Calculated properties

compound & symmetry & case & theory & remark & result \\
\hline
zinc-blende GaAs & F-43m & Pt on Ga's site, net spin 2 μB at charge +1 and 3 μB at charge 0 & r²SCAN & the spin is unsure; from an extrapolated curve; such barriers missed their lab check, and real ones can be far lower & classical hole capture barrier at charge 0 from the configuration coordinate diagram 0.03 eV \\
bare TiN(100) & - & C atom (bonded to 3 H and C) of intact adsorbed EtI, coverage 0.86 per nm² & r²SCAN+rVV10 & - & shortest C–H bond length 1.09 Å; largest bonded C–H distance 1.10 Å; length of the C–C bond 1.51 Å; vertical distance above the highest heavy atom of the adsorbate-free surface 3.3 Å \\
pristine Mo(110) compared with an amorphous Si$_{3}$N$_{4}$ surface carrying 4.3 NH$_{2}$ and 4.3 NH groups per nm² & - & initial uptake of MoCl5 after the inhibitor acetylacetone (enol) (100 Pa; a layer with a one-molecule gap in each cell wherever it stays), 10 Pa precursor partial pressure & transition-state theory on r²SCAN+rVV10 (no better than guessing on published processes) & this method missed its lab check on sticking probabilities; first steps on ideal surfaces, not a film's selectivity; one patch of a glass that a learned potential made; the slab has a lower form; this approach missed its lab check on selectivity; uptake on Mo(110) may be too high; uptake on Si3N4 may be too high & decadic logarithm of the uptake rate ratio r(Mo(110))/r(Si$_{3}$N$_{4}$) at 250 °C 0.0; decadic logarithm of the uptake rate ratio r(Mo(110))/r(Si$_{3}$N$_{4}$) at 400 °C 0.1; decadic logarithm of the uptake rate ratio r(Mo(110))/r(Si$_{3}$N$_{4}$) at 550 °C 7.1 \\
amorphous Si$_{42}$C$_{10}$O$_{64}$ cell representing H-free SiOC with 9 at.% C & - & reaction Si-O + H2O → Si-OH + H-O of one molecule with one Si-O bond, for one representative 1.61 Å Si–O bond, attacked Si coordinated by 4 O, leaving O by 2 Si, Si–O–Si angle 129° & rev-vdW-DF2 on r²SCAN+rVV10 geometries & the same calculation in r2SCAN+rVV10 missed its lab check on reaction energies; the glass is a bond-switching model; the attacked bond doesn't fully break & reaction energy relative to the gas-phase molecule and the pristine glass (negative = exothermic) 0.44 eV \\
SiCl adsorbed on Ir(111) & - & in-plane cell area 1.03 nm² & rev-vdW-DF2 & - & Ē_f per adsorbate (θ = 1.0 nm⁻², zero of energy: SiH$_{4}$(g), HCl(g), H$_{2}$(g)) -3.06 eV; Ē_f per adsorbate (θ = 1.9 nm⁻², zero of energy: SiH$_{4}$(g), HCl(g), H$_{2}$(g)) -3.04 eV; Ē_f per adsorbate (θ = 2.9 nm⁻², zero of energy: SiH$_{4}$(g), HCl(g), H$_{2}$(g)) -3.01 eV; Ē_f per adsorbate (θ = 3.9 nm⁻², zero of energy: SiH$_{4}$(g), HCl(g), H$_{2}$(g)) -2.99 eV; Ē_f per adsorbate (θ = 4.8 nm⁻², zero of energy: SiH$_{4}$(g), HCl(g), H$_{2}$(g)) -2.96 eV; Ē_f per adsorbate (θ = 6.8 nm⁻², zero of energy: SiH$_{4}$(g), HCl(g), H$_{2}$(g)) -2.89 eV \\
t-phase Hf$_{0.5}$Zr$_{0.5}$O$_{2}$ (P42/nmc) with 6.25% B (cation-site basis) and 1.56% compensating O vacancies (O-site basis) & - & zero external stress, random alloy modelled by one Hf$_{15}$Zr$_{15}$B$_{2}$O$_{63}$ SQS & GGA-PBEsol & the same calculation in r2SCAN+rVV10 missed its lab check; the tetragonal cell is distorted, and is tetragonal only on average & average low-frequency dielectric constant at constant strain 29.7; lowest principal static κ at fixed strain 25.1; intermediate principal component of the static permittivity tensor (clamped) 29.2; largest principal static relative permittivity ε^S 34.8 \\
dissociative electron capture by gaseous Ga(O)H to give GaH + O⁻ & - & - & CCSD(T)//ωB97X-D3(BJ) & not checked against measurements & E$_{th}$ (thermochemical, 0 K) 3.02 eV \\
gaseous GaH(PH3)⁻ & - & doublet, anion of: hydrido(phosphine)gallium & ωB97X-D3(BJ) & - & ZPE correction 0.802 eV; lowest harmonic frequency 161 cm⁻¹; highest harmonic frequency 2423 cm⁻¹ \\
Cs2Cu5Se4 & Cmcm & r2SCAN structure, axes a < c < b & r²SCAN & - & ballistic conductance per unit area across the (001) plane 0.0602 ×10¹⁵ S/m²; ballistic conductance per unit area across the (100) plane 0.270 ×10¹⁵ S/m²; ballistic conductance per unit area across the (010) plane 0.0282 ×10¹⁵ S/m²; ballistic conductance per unit area across the (110) plane 0.265 ×10¹⁵ S/m²; ballistic conductance per unit area across the (101) plane 0.261 ×10¹⁵ S/m²; ballistic conductance per unit area across the (011) plane 0.0537 ×10¹⁵ S/m² \\
Ti (titanium) & P6$_{3}$/mmc, no. 194 & densely packed steps that alternate between A and B on the (0001) facet, mean for Ti atoms coordinated by 9 atoms within 3.41 Å, non-reconstructed (01$\bar{1}$6) vicinal with terraces of width 7.5 Å, averaged over the alternating pair of single-height steps & GGA-PBEsol & - & z − z$_{bulk}$ (z along the outward normal of the vicinal surface) -0.02 Å; mean bond strain with respect to the bulk crystal -0.2 %; occupied d-band center relative to the Fermi level -1.08 eV \\
the reaction BHCl* → BH* + Cl* on Rh(111) & - & - & optB88-vdW//rev-vdW-DF2 & the same calculation in rev-vdW-DF2 missed its lab check & activation barrier relative to the adsorbed reactant 0.13 eV \\
wurtzite BeO & P63mc & Cu on Be's site & DD-RSH-CAM & this method missed its lab check on levels & ZPL (h⁺ capture at q = -1) 6.60 eV; reorganization energy for hole capture by the q = -1 defect 1.12 eV; average phonon energy ⟨ħω⟩ for hole trapping at a defect of charge -1 113 meV; lower bound on the Huang–Rhys factor S for hole capture in charge state -1 9.9; classical activation barrier to radiationless hole capture at a centre of charge -1 6.70 eV; E$_{em}$ (radiative h⁺ capture, initial charge -1) 5.48 eV \\
Ru(0001), with a quarter layer of O in hcp hollows (2×2) & - & C atom (in C4F5; bonded to F and C, and to O of the surface) of reacted hexafluorobutadiene (split into F (on Ru) and C4F5 (on O and Ru)), coverage 0.99 per nm² & RPBE ΔSCF on r²SCAN+rVV10 geometries & not checked against measurements; other products may be lower & vacuum-referenced C 1s binding-energy shift (work function of the adsorbate-free surface added) vs. gas-phase C$_{4}$F$_{6}$ (C bonded to 2 F and C) -3.18 eV \\
amorphous HfO2 on amorphous Al2O3 & - & O atom (bonded to 1 H at 1.00 Å and 3 Hf at 2.14 to 2.34 Å; bonded to the added H; 4.2 Å into the amorphous HfO2 from the interface) at interstitial H (charge +1; 4.7 Å into the amorphous HfO2 from the interface) in a stack & r²SCAN ΔSCF on HSE06 geometries & atoms' shifts narrowly missed their lab check; one small model of the interface & ΔBE(O 1s) vs. the interior mean of defect-free amorphous HfO$_{2}$ 1.44 eV \\
substitutional fluorine impurity (F_O) in amorphous InGaZnO$_{4}$ prepared by melt quenching at 270 K/ps & - & O site originally coordinated by Ga (1.84 Å), two Zn (2.05 and 2.18 Å) and In (2.14 Å) & HSE & a learned potential made the glass; not checked against measurements; one site in one model & charge-state transition level (+/−) under the CBM -0.79 eV \\
HBr adsorbed on the amorphous Al$_{2}$O$_{3}$ surface carrying 7.2 OH per square nanometre & - & undissociated, 0.90 molecules/nm² & r²SCAN+rVV10 & one small patch, and a learned potential made the glass; the surface is metastable, as it has a lower form; at best metastable, as a reacted form is lower in r2SCAN+rVV10 & surface deformation energy 0.06 eV; adsorbate distortion energy 0.04 eV; interaction energy of the deformed adsorbate and surface -0.62 eV; nonlocal vdW term of the adsorption energy -0.15 eV; ΔE$_{ZPE}$ on adsorption 0.05 eV; highest harmonic wavenumber of the adsorbate 1999 cm⁻¹ \\
gaseous Mo(NtBu)2Cl & - & name: bis(tert-butylimido)chloromolybdenum & ωB97M-V//ωB97X-D3(BJ) & - & contribution of molybdenum 4d atomic orbitals to the molecular orbital holding the excess electron in the relaxed anion 69 %; contribution of molybdenum 5s atomic orbitals to the molecular orbital holding the excess electron in the relaxed anion 25 %; rms radius of the added electron's orbital at the anion equilibrium geometry 1.6 Å \\
an O vacancy with added NH near the interface of amorphous HfO2 on amorphous In2O3 & - & 0.0 Å into the amorphous HfO2 from interface 1 & HISS & one site in one model; a lower structure may be missing; the passivant doesn't stay bonded at the defect; includes a wider rearrangement of the stack; its depth differs with its charge; not checked against measurements & energy of the passivating reaction with atom exchange against N$_{2}$ and H$_{2}$ molecules (negative when exothermic), Fermi level mid-gap in amorphous In$_{2}$O$_{3}$ 0.17 eV; ΔE for passivation by NH$_{3}$ with H$_{2}$ released, negative if exothermic, E$_{F}$ at mid-gap of a-In$_{2}$O$_{3}$ 1.40 eV \\
alpha-quartz SiO2 & P3221 & F on O's site, in its lowest form at each charge & DD-r²SCAN & not checked against measurements & charge-state transition level (+/−) referenced to the VBM 7.06 eV; rate of change with pressure of E$_{T}$ − E$_{V}$ for the (+1/-1) level 9 meV/GPa; pressure coefficient of the (+1/-1) transition level relative to the conduction band, as depth below the CBM 120 meV/GPa \\
a-InGaZnO (In:Ga:Zn = 3:2:1) & - & Ga atom (bonded to 4 O at 1.83 to 1.89 Å), melt-quench model no. 2, without defects & r²SCAN with semicore states & such values missed their lab check; a learned potential made the glass & ⁷¹Ga quadrupolar coupling constant C_Q 10.0 MHz \\
hydroxylated (111) facet of bixbyite-structured In$_{2}$O$_{3}$ with 3.4 bridged OH groups/nm² & - & band of the antisymmetric C-H stretch of CH3 bonded to Si (6 modes per cell) at the reacting site after the step O-H* + SiMe3(NMe2) → O-SiMe3* + HNMe2, in-plane cell area of 1.8 nm² & r²SCAN+rVV10 & the product may have lower forms & average length of the stretching bonds 1.096 Å \\
electron-impact ion-pair formation from gas-phase SnOI giving SnO⁺ and I⁻ & - & - & CCSD(T)//ωB97X-D3(BJ) & not checked against measurements & E$_{th}$ (thermochemical, 0 K) 7.36 eV \\
an O vacancy in amorphous In-Ga-Zn oxide (In:Ga:Zn = 5:1:6) & - & 162-atom sample no. 7 & HSE06 (relaxed in HSE06) + transition-state theory with r²SCAN prefactors & a learned potential made the glass; not checked against measurements; the highest saddle's energy is only estimated; corrected for the glass's own relaxation & base-10 logarithm of the defect diffusivity in cm²/s at 100 °C in the +2 charge state -19.0; base-10 logarithm of the defect diffusivity in cm²/s at 200 °C in the +2 charge state -15.3; base-10 logarithm of the defect diffusivity in cm²/s at 300 °C in the +2 charge state -12.9; base-10 logarithm of the defect diffusivity in cm²/s at 400 °C in the +2 charge state -11.2 \\
gas-phase reaction cyclo[CH(SiI3)CHCHCHCH] → cyclo[CHCHCHCHCHI] + SiI2 & - & - & r²SCAN-D4//PBE0-D3(BJ) & not checked against measurements & ΔH_298K of reaction 282.6 kJ mol⁻¹ \\
monoclinic hafnium dioxide & P2$_{1}$/c, no. 14 & substitutional titanium on the hafnium site next to an oxygen vacancy (Ti$_\text{Hf}$–V$_\text{O}$), charge +1, spin 1/2, on the O site with 3 Hf at a mean 2.08 Å, about C1 symmetry, nucleus: O with 1 Ti at 2.02 Å and 3 Hf at 2.14 to 2.23 Å, 2.02 Å from the atom with the most spin & DD-PBE0 on HSE06 geometries & - & ¹⁷O isotropic hyperfine coupling constant -1.01 MHz; ¹⁷O dipolar hyperfine coupling T (A∥ = a$_{iso}$ + 2T) -2.90 MHz; nuclear quadrupole coupling constant of ¹⁷O -0.72 MHz; net unpaired spin inside the atomic Voronoi polyhedron 0.017 electrons \\
clean tungsten (110) surface & - & reaction CH3O3S* + H2 → MeSO3H + H* at a full inhibitor layer of methanesulfonic acid (bound by MeSO3H → CH3SO3* + ½ H2; 6.1 per nm²), A = 1.48 nm² per cell & optB88-vdW//r²SCAN+rVV10 & r2SCAN+rVV10 missed its lab check on layers' densities and losses; a higher saddle may lie on the way & activation barrier from the adsorbed state 1.15 eV; transition-state energy referenced to the reactants at infinite separation 1.05 eV \\
gas-phase reaction SiCl3(OtBu) → SiCl3 + OtBu & - & - & ωB97M-V//PBE0-D3(BJ) & not checked against measurements & bond-breaking enthalpy at 298 K 498.1 kJ mol⁻¹; ΔG$_{rxn}$ at 298 K and 1 bar 442 kJ mol⁻¹; ΔG$_{rxn}$ at 500 K and 1 bar 402 kJ mol⁻¹; ΔG$_{rxn}$ at 700 K and 1 bar 362 kJ mol⁻¹ \\
the aqueous cleavage of the Si-N bond of Si(NHSiH3)(NH2)2-NHSiH3 (a cluster model of silicon nitride) by F⁻ & - & 3 further explicit waters, etchant at 1 mol/L, associative path & B3LYP-D4/C-PCM & this method missed its lab check; ωB97M-V's Si-N barriers are far below those from measured etch rates & Gibbs free energy at 25 °C of the upper point relative to the lower point (points taken from the ωB97M-V barrier) 93.5 kJ mol⁻¹ \\
the reaction Al(Me-amd)(C2H5)* → Al(Me-amd)* + C2H5* on Al/Co-terminated CoAl(110) & - & Me-amd: N,N'-dimethylacetamidinate & rev-vdW-DF2 & - & breaking Al-C bond distance at the TS 2.53 Å; TS imaginary mode frequency with a frozen slab (absolute value) 115 cm⁻¹; Bader charge on the adsorbate in the transition state (net) 0.63 e; ZPVE correction to the forward barrier height -0.04 eV \\
Pb$_{2}$ZrTiO$_{6}$ (lead zirconate titanate 50/50) & R3m, no. 160 & substitutional tungsten on the zirconium site (W$_\text{Zr}$) & r²SCAN & this charge state isn't settled & nearest-neighbour W–O distance, charge state 0 1.91 Å; W displacement from the ideal lattice site, charge state 0 0.09 Å \\
a-InGaZnO (In:Ga:Zn = 2:1:2) & - & O atom (neighbours Ga at 1.80 Å (which has 4 O), In at 2.11 Å (5 O), In at 2.17 Å (5 O); 1.6 Å from the defect) at an O vacancy (charge +2; the missing O was bonded to 2 In, 1 Ga and 1 Zn; nearest metals Zn at 2.0 Å, Ga at 2.4 Å, In at 2.4 Å, In at 2.4 Å and Zn at 3.2 Å) & r²SCAN & not checked against measurements; a learned potential made the glass; includes a lasting rearrangement of the glass; without the cell's charged background, about 0.2 eV higher per unit of positive charge; with the core hole its sign may differ & initial-state chemical shift of the O 1s binding energy from its mean in the defect-free film 0.67 eV; O 1s binding energy shift without final-state effects, relative to the same atom in the absence of the defect 0.98 eV \\
Sb_6 cluster on bare TaN(100) with a distorted cubic structure of the substrate & - & lowest-energy isomer identified, without surface reaction & RPBE & the same calculation in r2SCAN+rVV10 missed its lab check; a cluster reacted with the surface in this method; a soft, vacancy-free slab, unlike the real crystal & E$_{b}$/n relative to isolated adatoms (positive = attractive) 0.61 eV; mean adsorption energy per atom relative to free atoms (positive = exothermic) 2.81 eV; reaction energy for dissociation into adsorbed fragments of 4 and 2 atoms 0.19 eV; reaction energy for dissociation into adsorbed fragments of 3 and 3 atoms 0.48 eV \\